DFT-r2SCAN predicts that MnLi₂GeSe₄ in Pmn2₁, no. 31 has a volume per atom of 24 Å^3/atom.

DFT-r2SCAN predicts that Al₆HfSc in P4/mmm, no. 123 has a volume per atom of 17 Å^3/atom.

DFT-r2SCAN predicts that TiHfCSe in P-3m1, no. 164 has a volume per atom of 15 Å^3/atom.

DFT-r2SCAN predicts that Al₂Pt₂Ba in P2₁/c, no. 14 has a volume per atom of 23 Å^3/atom.

DFT-r2SCAN predicts that Cm₂H₄Te in R-3m, no. 166 has a volume per atom of 15 Å^3/atom.

DFT-r2SCAN predicts that AgZn6Ga2 in Immm has a volume per atom of 16 Å^3/atom.

DFT-r2SCAN gives AgRu₂MgY₄ in R-3m, no. 166 a volume per atom of 22 Å^3/atom.

r2SCAN+U+rVV10 gives CoSbO₂Br in P2₁/m, no. 11 a volume per atom of 17 Å^3/atom.

DFT-r2SCAN gives Ag₆YLa₂ in P6/mmm, no. 191 a volume per atom of 24 Å^3/atom.

DFT-r2SCAN gives Sr4CuTi3O12 in Im-3m a volume per atom of 12 Å^3/atom.

DFT-r2SCAN predicts that Y6Fe2In in Immm has a volume per atom of 26 Å^3/atom.

DFT-r2SCAN gives HfAuIn in I4/mmm a volume per atom of 22 Å^3/atom.

r2SCAN+U gives UK₃I₂Cl₆ in C2/m, no. 12 a volume per atom of 37 Å^3/atom.

DFT-r2SCAN gives GaCu₅La₁₂ in Immm, no. 71 a volume per atom of 29 Å^3/atom.

DFT-r2SCAN predicts that Sc₄NaF₁₂ in I4/mmm, no. 139 has a volume per atom of 15 Å^3/atom.

r2SCAN+rVV10 gives Cu2MgSnTe4 in I-42m a volume per atom of 30 Å^3/atom.